With r²SCAN, we obtain for a (213)-oriented surface of chalcopyrite zinc tin phosphide [#122] (remark: may be polar) a surface energy of 0.98 J/m2.

With r²SCAN, we obtain for a (010)-oriented surface of Cu$_{23}$Ag$_{17}$ [#1] a surface energy of 1.14 J/m2.

With r²SCAN, we obtain for a (210)-oriented surface of potassium orthonitrate [#62] a surface energy of 0.38 J/m2.

With r²SCAN, we obtain for a (30-31)-oriented surface of Hf$_{3}$Sn [#194] a surface energy of 1.65 J/m2.

With r²SCAN, we obtain for the (211) surface of Ti3ZnO [Pm-3m] a surface energy of 1.86 J/m2.

Calculations on a (100)-oriented surface of Cu3Au-type Sc$_{3}$In with r²SCAN yield a surface energy of 1.25 J/m2.

Calculations on the (112) surface of PbSc2Te4 [I41/amd] with r2SCAN+rVV10 yield a surface energy of 0.47 J/m2.

Calculations on the (10-1) surface of Ca3Al2As4 [C2/c] with r2SCAN+rVV10 yield a surface energy of 0.69 J/m2.

Calculations on a (33-1)-oriented surface of Mg$_{3}$Se$_{2}$S [#9] with r²SCAN yield a surface energy of 0.58 J/m2.

Calculations on a (110)-oriented surface of cubic strontium zirconate with r²SCAN (remark: may be polar) yield a surface energy of 3.63 J/m2.

Calculations on a (211)-oriented surface of Cd$_{2}$SnSiP$_{4}$ [#82] with r²SCAN yield a surface energy of 0.81 J/m2.

Calculations on a (111)-oriented surface of Cu$_{2}$MgIn$_{2}$S$_{5}$ [#20] with r²SCAN (remark: may be polar) yield a surface energy of 0.62 J/m2.

With r2SCAN+rVV10, we obtain for a (14-50)-oriented surface of ScSb$_{3}$S$_{6}$ [#148] a surface energy of 0.28 J/m2.

Calculations on a (021)-oriented surface of Ba$_{2}$Zn$_{3}$In$_{5}$ [#72] with r²SCAN yield a surface energy of 0.71 J/m2.

Calculations on a (211)-oriented surface of B3 magnesium selenide with r2SCAN+rVV10 yield a surface energy of 0.80 J/m2.

Calculations on a (110)-oriented surface of SrAuIn$_{3}$ [#107] with r²SCAN yield a surface energy of 0.68 J/m2.

With r²SCAN, we obtain for a (011)-oriented surface of Ho$_{2}$S [#62] a surface energy of 0.94 J/m2.

With r2SCAN+rVV10, we obtain for a (110)-oriented surface of kesterite-type Cu$_{2}$ZnSiTe$_{4}$ a surface energy of 0.63 J/m2.

Calculations on a (011)-oriented surface of Ga$_{2}$TiO$_{5}$ [#63] with r²SCAN (remark: may be polar) yield a surface energy of 1.44 J/m2.

With r2SCAN+rVV10, we obtain for a (101)-oriented surface of silicon monoselenide [#62] a surface energy of 0.15 J/m2.

With r²SCAN, we obtain for a (112)-oriented surface of Y$_{3}$Zn$_{4}$Si$_{4}$ [#71] a surface energy of 1.20 J/m2.

Calculations on a (001)-oriented surface of Tb$_{7}$Cu$_{2}$Te$_{2}$ [#44] with r²SCAN yield a surface energy of 0.89 J/m2.

With r²SCAN, we obtain for a (111)-oriented surface of Nb$_{6}$AlSn [#200] a surface energy of 1.99 J/m2.

Calculations on a (011)-oriented surface of cadmium orthogermanate [#62] with r²SCAN (remark: perhaps lowered by a distortion) yield a surface energy of 0.66 J/m2.